Q: What does r2SCAN give for tetragonal Ba2SrLa3Ca6 intermetallic (space group I4mm) (-1.5% biaxial strain in the (110) plane)?
A: The lattice strain perpendicular to the (110) planes is 1.649 %.